{"formula": "cubic K2CaSnCl6", "sg": "Fm-3m", "xc": "HSE06", "calculated minimum vertical gap between the valence and conduction bands [eV]": 4.37}
{"formula": "hexagonal K2Hg3Sb", "sg": "P-6m2", "xc": "r2SCAN", "D_calc [g/cm³]": 6.76, "E_compound − E_competing phases [meV/atom]": 57, "cohesion energy [eV per atom]": 1.27, "electronic density of states at the Fermi level N(EF) [per eV per atom]": 0.35}